At the HSE06 level, La on Hf's site next to Ta on Hf's site in monoclinic HfO2 in P21/c (charge +1, spin 1/2, about C1 symmetry, nucleus: Hf with 7 O at 2.02 to 2.49 Å, 2.04 Å from the atom with the most spin) (remark: the isotropic part lacks core polarization) shows a principal ¹⁷⁷Hf hyperfine value (smallest in size) of -20.6 MHz, a principal ¹⁷⁷Hf hyperfine value (middle in size) of -21.5 MHz and a principal ¹⁷⁷Hf hyperfine value (largest in size) of -23.9 MHz.